First-principles data

Within r²SCAN, Br migration by the interstitial mechanism in cubic BAs (F-43m) (path: the lowest for long-range travel, charge +1) (remark: a rival form or path lies close; an unconfirmed saddle; not checked against measurements) is found to have a migration barrier at a hydrostatic volume change of -1.5% of 1.127 eV, a migration barrier at a hydrostatic volume change of +1.5% of 1.102 eV, a migration barrier at -2% biaxial strain in the (001) plane in the most favourable orientation of 0.705 eV, a migration barrier at +2% biaxial strain in the (001) plane in the most favourable orientation of 0.900 eV, a migration barrier at -1% strain under uniaxial stress along [110] in the most favourable orientation of 1.150 eV and a migration barrier at +1% strain under uniaxial stress along [110] in the most favourable orientation of 1.193 eV.